Calculated properties

When the (11-20) surface of TiTa3Re4 (R-3m) is calculated with r²SCAN, the work function Φ is 4.77 eV.
We ran r2SCAN+rVV10 on the (100) KIrTe3 surface (P21/m) and found that its work function Φ is 4.44 eV.
When the (211) surface of Hf2ReRh (Fm-3m) is calculated with r²SCAN, the work function Φ is 3.69 eV.
When the (001) Hf5Pb2B8 surface (C2/m) is calculated with r²SCAN, the work function Φ is 4.53 eV.
When the (10-10) CoNi2 surface (P63/mmc) is calculated with r²SCAN, the work function Φ is 4.87 eV.
We ran r²SCAN on the (111) RuIr2Sn7 surface (I4/mmm) and found that its work function Φ is 4.23 eV.
When the (10-11) Ta2WC3 surface (R-3m) is calculated with r²SCAN, the work function Φ is 4.87 eV.
When the (100) surface of HfNi3 (I4/mmm) (no spin) is calculated with r²SCAN, the work function Φ is 4.26 eV.
When the (11-22) surface of Mn3N (P6322) is calculated with r²SCAN, the work function Φ is 3.67 eV.
We ran r²SCAN on the (01-12) surface of Zr2WRe3 (R-3m) and found that its work function Φ is 4.11 eV.
We ran r²SCAN on the (031) TiNb2Co2NiSi3 surface (Pnma) (spin-unpolarized) and found that its work function Φ is 3.49 eV.
When the (10-10) Mg3Ni5Pt surface (P6322) is calculated with r²SCAN, the work function Φ is 4.04 eV.